ωB97M-V//ωB97X-D3(BJ) gives the gas-phase proton-transfer reaction SiH₃N(CH₃)₂ + CH₃C(O)OH → SiH₃OC(CH₃)(O) + HN(CH₃)₂ an Eckart tunneling correction factor for the highest transition state at 100 °C of 1, an Eckart tunneling correction factor for the highest transition state at 200 °C of 1, an Eckart tunneling correction factor for the highest transition state at 300 °C of 1 and an Eckart tunneling correction factor for the highest transition state at 400 °C of 1. r2SCAN molecular dynamics predicts that the recoil ejection of Si from the surface of rearranged form of amorphous SiO2 with OH (kick along the outward normal to the Si atom and not to its ligands, which has 4 Si-O bonds to the surface or its ligands and lies 2.57 Å below the highest atom, 1.45 nm² cell at 0 K, one trajectory after a recoil of 29.8 eV, the departing fragment being the kicked atoms with any ligands that hung on them, less any that have broken away) (remark: a learned potential made the glass) has a spin moment integrated in the departing fragment's atomic spheres at 54.65 fs of 0.30 Bohr magnetons, a spin moment integrated in the departing fragment's atomic spheres at 66.2 fs of 0.36 Bohr magnetons, a spin moment integrated in the departing fragment's atomic spheres at 78.05 fs of 0.27 Bohr magnetons and a spin moment integrated in the departing fragment's atomic spheres at 89.71 fs of 0.13 Bohr magnetons. HSE06 predicts that an added F atom (bonded to 2 Al at 1.90 to 1.91 Å with an angle of 169°; 2.9 Å into the amorphous Al2O3 from the interface) at an O vacancy with added 2 F (charge 0; 1.8 Å into the amorphous Al2O3 from the interface) in a stack of amorphous SiO₂ capped with amorphous Al₂O₃ (remark: one small model of the interface; includes a wider rearrangement of the stack) has a fluorine partial atomic charge (IAO scheme, ground state) of -0.50 e. LAK on r2SCAN geometries predicts that a Ga atom (bonded to 4 O; 2.29 Å from the defect) at interstitial H (charge +1; as a hydroxyl; nearest metals Ga at 2.3 Å, In at 2.6 Å, Ga at 2.8 Å, Ga at 2.8 Å and Ga at 2.9 Å) in amorphous In-Ga-Zn oxide (In:Ga:Zn = 1:2:1) (remark: such values missed their lab check; a learned potential made the glass) has a ⁷¹Ga quadrupole coupling C_Q (eQV_zz/h) of -20.3 MHz. RPBE//r2SCAN+rVV10 gives the reaction H2O(g) → OH* + H* (dissociative adsorption) at the two atoms of one dimer (bare As and bare As) on clean β2(2×4)-reconstructed InAs(001) (dimer in the top layer, surface cell of 2.96 nm²) (remark: not checked against measurements; the adsorbed state is at another site) an adsorption energy before reaction (negative if bound) of -0.28 eV. PBEsol ΔSCF on r2SCAN geometries predicts that an added N atom (bonded to 2 W at 1.94 to 2.08 Å and 1 Hf at 2.14 Å; 1.3 Å outside the electrode's outer plane that the polarization points away from) at N on O's site (1.3 Å outside the electrode's outer plane that the polarization points away from) in a stack of orthorhombic Hf₀.₅Zr₀.₅O₂ capacitor with W(001) electrodes and 6.0 excess oxygen atoms per nm² (remark: atoms' shifts narrowly missed their lab check; one small model of the interface; the stack has a lower, rebuilt form; the oxide's binding energies are probably too high) has a Fermi-level-referenced N 1s binding energy (calibrated with one measured line) of 396.40 eV. r2SCAN gives Ge_B in cubic BAs (F4̄3m) (charge-state-specific ground-state geometry) (remark: not checked against measurements) a diagonal component of the isotropic elastic dipole tensor, P_11 = P_22 = P_33 (charge state 0, positive for lattice expansion) of 13.8 eV. HSE06 predicts that interstitial Cl near the interface of HfO2/SiO2 on Si(001) (model 2) (1.7 Å into the amorphous SiO2 from interface 4, the lower (001) face of Si against SiO2, bonded to 1 Si at charge +1, bonded to 1 Hf + 1 Si at charge -1, Fermi level at the VBM of Si, against Cl2 molecules) (remark: one site in one model; its rebonding leaves an atom further out short of a bond; not checked against measurements) has a formation energy (q = 0) of -0.61 eV. rev-vdW-DF2 predicts that the nickel adatom defect on an unsupported 2H-WSe₂ monolayer with 4% in-plane biaxial tensile strain (remark: the same atoms are lower as another defect; not checked against measurements) has a binding energy of the free neutral atom to the sheet (positive if bound) of 2.99 eV. HISS predicts that Sr on Zr's site in monoclinic ZrO2 (P21/c) (net spin 0 μB at charge 0 and 1 μB at charge -1, in a metastable form at charge 0) (remark: one charge is never the lowest (negative U); from an extrapolated curve; such values missed their lab check) has a Franck–Condon energy E_FC in final charge state 0, from the ground-state geometry of initial charge state -1 of 3.13 eV and a mean number of phonons emitted (Huang–Rhys factor) on relaxing in charge state 0 from the charge -1 geometry of 52. HSE06 gives Hᵢ in CdTe (total magnetic moment 1 μB for q = 0 and 0 μB for q = -1) (remark: one charge is never the lowest (negative U)) an acceptor ionization energy (0/1-) of 0.88 eV and an E_c − ε(0/1-) of 0.63 eV. r2SCAN ΔSCF predicts that a Ga atom (neighbours O at 1.87, 1.93, 1.95, 1.96 and 1.98 Å; nearest metal Zn at 2.87 Å) in non-crystalline In–Ga–Zn oxide with [In]:[Ga]:[Zn] = 2:1:3 (pristine structure from quench run 3) (remark: not checked against measurements; a learned potential made the glass) has a ΔE_B(Ga 2p) with respect to the pristine-film Ga average of -0.22 eV.